DFT results

1. L12 Ni3Fe [Pm-3m]: HSE06 (remark: without LO-TO splitting) highest zone-center phonon 302 cm⁻¹
2. Nb1 Ru1 Si1 [P-6m2, No. 187]: rev-vdW-DF2 (remark: without LO-TO splitting) highest zone-center phonon 360 cm⁻¹
3. Mg1 N2 Ti1 [R-3m, No. 166], (0001)-plane biaxial strain: +3%: PET-OMAD-S (machine-learned potential) energy relative to the unstrained cell 26.92 meV/atom, mean in-plane stress, positive in tension 14.14 GPa
4. N1 W2 [Pnnm, No. 58]: SevenNet-0 (machine-learned potential) volume 12 Å³ per atom